r2SCAN+rVV10 with HSE06 band edges predicts that R-3m PdCoO2(0001) on Pnna SnWO4(010) (remark: this method failed a lab check: a barrier's change between two metals on one substrate) has an electron injection barrier of 0.32 eV and a hole injection barrier of 1.46 eV.

r2SCAN+rVV10 predicts that Cmcm KCuO<sub>2</sub> (010)/P6<sub>3</sub>22 BaAl<sub>2</sub>O<sub>4</sub> (0001) has a work of separation W<sub>sep</sub> of 1.58 J m-2, a shortest interfacial contact distance of 1.89 angstrom and a dipole-induced potential shift at the interface of -3.61 eV.

r2SCAN+rVV10 with HSE06 band edges predicts that P-4m2 AlInAs<sub>2</sub> (100) [zincblende (110)] with an Im-3m V (110) overlayer (remark: this method failed a lab check: a barrier's change between two metals on one substrate) has an electron injection barrier of 0.26 eV and a hole injection barrier of 1.13 eV.

r2SCAN with HSE06 band edges gives a crystalline Ta<sub>3</sub>TiN<sub>4</sub> electrode on a-HfO<sub>2</sub> (remark: a learned potential made the glass; doubtful) a hole injection barrier of 2.897 eV.